Ag2Ga2SeSTe2 [C2], (001)-plane biaxial strain: +1%; DFT-HSE06; longest Se–neighbour distance in the first coordination sphere 2.771 Å; relative change in the (001) interplanar spacing -1.075 %
Hf2SnPtSe8 [P2/m], +2.4% uniaxial strain along [100]; r2SCAN+D3(BJ); longest Se–neighbour distance in the first coordination sphere 2.735 Å; average transverse strain -0.762 %
PdTeSe [P21/c], uniaxial strain ε = -0.8% along [010]; r2SCAN+rVV10; longest Se–neighbour distance in the first coordination sphere 3.000 Å; average transverse strain 0.579 %
α-Bi2SeO5, (001)-plane biaxial strain: +3%; r2SCAN+D3(BJ); longest Se–neighbour distance in the first coordination sphere 1.725 Å; relative change in the (001) interplanar spacing -1.521 %
Cu2CdGeSe3Te [Cm], -0.5% uniaxial strain along [010]; DFT-r2SCAN; longest Se–neighbour distance in the first coordination sphere 2.678 Å; average transverse strain 0.165 %
PbSnSeTe [Amm2], -1% biaxial strain in the (010) plane; r2SCAN+rVV10; longest Se–neighbour distance in the first coordination sphere 2.666 Å; relative change in the (010) interplanar spacing 0.678 %
YBi3O4Se2 [Amm2], +1% biaxial strain in the (001) plane; DFT-r2SCAN; longest Se–neighbour distance in the first coordination sphere 3.910 Å; relative change in the (001) interplanar spacing -0.729 %
Sc2TeSe3 [P1], (010)-plane biaxial strain: -3%; DFT-r2SCAN; longest Se–neighbour distance in the first coordination sphere 2.777 Å; relative change in the (010) interplanar spacing 2.337 %
BaYCuSe3 [Cmcm]; DFT-r2SCAN; longest Se–neighbour distance in the first coordination sphere 2.829 Å
Mg2Hg4Se5S [Cm], (100)-plane biaxial strain: +1.5%; DFT-HSE06; longest Se–neighbour distance in the first coordination sphere 2.697 Å; relative change in the (100) interplanar spacing -1.552 %
PdSe2F [C2221]; DFT-r2SCAN; longest Se–neighbour distance in the first coordination sphere 2.829 Å
InGa2Te2Se [Cm], (001)-plane biaxial strain: -1.5%; r2SCAN+D3(BJ); longest Se–neighbour distance in the first coordination sphere 2.653 Å; relative change in the (001) interplanar spacing 1.635 %